{"compound": "HfZrO4", "space_group": "P-1", "system": "Ag on Zr's site, an ordered alloy", "method": "DD-RSH-CAM", "shortest Ag–O bond length, q = -3 [angstrom]": 2.27, "silver displacement from the lattice site in the -3 charge state [angstrom]": 0.11}